Calculated properties

compound & symmetry & case & theory & result \\
\hline
Sr$_5$P$_4$ & No. 64 & for T = 600 K & r2SCAN+rVV10 & κ$_{ph}$ 1.2 W/mK; κ$_{lat}$ without phonon-isotope scattering 1.2 W/mK; κ$_L$ at 100 nm grain size 0.95 W/mK; phonon thermal diffusivity D$_{ph}$ 0.79 mm²/s; volumetric heat capacity at constant volume 1.48 MJ/(m³ K); heat-capacity-weighted anharmonic phonon linewidth as a percentage of frequency 5.3 \\
GeSe2 & Fdd2 & - & r2SCAN+rVV10 & average self-force constant of Ge 219 N/m; average self-force constant of Se 126 N/m \\